According to PBEsol, the neutral oxygen self-interstitial (O(i)) in orthorhombic BVO in Pnna (48-atom simulation cell, with respect to the elemental phases) has a ΔE_f of 1.16 eV.

According to HSE06, a (100) film of BaTiNiAs2 (about 12 Å thick) has a largest single-site spin moment (m_max) of 0.851 μ_B.

According to HSE06, a (110) film of Zn2CuRu (thickness ≈ 8 Å, Ni substituted for the outermost Cu) has a DOS near E_F (about ±0.2 eV) of 0.500 states/eV per atom.

At the BLYP level, a (10-10) film of YBa2S3 (≈14-Å-thick layer with the outermost Ba substituted by Sr, indices in the ordered crystal's lattice basis) shows a DOS near E_F (about ±0.2 eV) of 0.317 states/eV per atom.

According to PET-OMAD-S (machine-learned potential), triclinic InSn3Ge11C3 in P1 (two widely spaced dopants) (remark: doubtful: the cells may differ in a second way, such as a distortion that only some of them made, so their differences needn't come from the stated change) has a binding energy E_b of the defect pair (negative for attraction) of -0.874 eV.

At the r²SCAN+rVV10 level, orthorhombic Ga3NP2(010) in Imm2 (5.5 Å thick layer) shows a surface energy γ of 1.21 J/m2.

According to r2SCAN, monoclinic GaAlCuAgSe4 in Pm has a crystallographic density D_x of 5.225 g/cm3, an average nearest-neighbor distance ⟨d_NN⟩ of 2.436 Å, an a-axis length of 7.133 Å, a b-axis length of 3.941 Å, a cell length c of 7.138 Å and a cell angle beta (conventional cell) of 112.4 deg.

At the r²SCAN+rVV10+SOC level, a zinc dopant on a magnesium site (ZnMg) in rhombohedral Sn2Mg2Ca2Ba in R-3m (substitution level 1/8) (remark: doubtful: it includes the strain energy of another functional's geometry) shows a substitutional energy of 0.04 eV.